Calculated properties

compound	symmetry	functional	result
Ce₂Rh	#166	DFT (LDA)	DOS within ~0.2 eV of EF 2.535 states/eV per atom; mean Fermi velocity ⟨vF⟩ 1.498 10⁵ m/s
Au₂Nb	#191	PBEsol+SOC	E_f -0.24 eV atom⁻¹